- non-polar orthorhombic (Pbcn) HfO2 with Al on 12.5% of the cation sites and Nb on 12.5% of the cation sites, stress-free, one quasi-random Hf24Al4Nb4O64 cell: LDA (remark: not checked against measurements) energy difference from the polar Pca2_1 phase, E − E(Pca2_1) 43.5 meV per formula unit